Computed values

r²SCAN+rVV10 with HSE06's edges predicts that Zr4Zn2In5 (space group P2/m, No. 10) has an electron Schottky barrier in contact with GaN(10−10) from r2SCAN+rVV10 using HSE06 band edges of 0.74 eV and a ΦBp at the GaN(10−10) interface (r2SCAN+rVV10, HSE06 band edges) of 2.51 eV.